Task: estimate the r2SCAN+U result for orthorhombic Gd3YV4O16 (space group C222).
Answer: mean atomic volume 13.7 A^3/atom

Q: What does r2SCAN meta-GGA give for hexagonal LaMg2ZnP3 (space group P63/mmc)?
A: The mean atomic volume is 22.7 A^3/atom.

Task: estimate the r2SCAN meta-GGA result for tetragonal ZrCuSn2 (space group P4/nmm).
Answer: mean atomic volume 20.1 A^3/atom

Task: estimate the r2SCAN meta-GGA result for rhombohedral Hf2ZrN2 (space group R-3m).
Answer: mean atomic volume 14.1 A^3/atom